{"compound": "SrAs2S4", "space_group": "P1", "method": "PET-OMAD-S (machine-learned potential)", "E_f [eV atom⁻¹]": -0.69}
{"compound": "PbSnSSe", "space_group": "Cm", "method": "HSE06", "E_f [eV atom⁻¹]": -0.48}
{"compound": "Zr2Nb4C3", "space_group": "P-3m1", "method": "HSE06", "E_f [eV atom⁻¹]": -0.64}
{"compound": "Mg2NiIr", "space_group": "Fm-3m", "method": "LDA", "E_f [eV atom⁻¹]": -0.21}
{"compound": "La3MoO6", "space_group": "R-3", "method": "LAK", "remark": "not the ground state; doubtful: it includes the strain energy of another functional's geometry", "E_f [eV atom⁻¹]": -3.35}
{"compound": "Cd4PbS4Se", "space_group": "R3m", "method": "WC", "E_f [eV atom⁻¹]": -0.58}
{"compound": "Zr2PdAu", "space_group": "Fm-3m", "method": "TM", "E_f [eV atom⁻¹]": -0.47}
{"compound": "Ge3Si2C", "space_group": "I-4m2", "method": "LDA", "E_f [eV atom⁻¹]": 0.40}